Simulation summary

Compound & System & Functional & Remark & Energy of the 0/-1 transition level relative to the valence-band edge of GaAs [eV] \\
\hline
a regular As-As bond near the interface of Al2O3 on As-terminated GaAs(001) & 1.0 Å into the GaAs from interface 1, the upper As-terminated (001) face of GaAs against Al2O3 & HISS & one site in one model; one charge is only metastable; the same calculation in HSE06 missed its lab check & 1.70 \\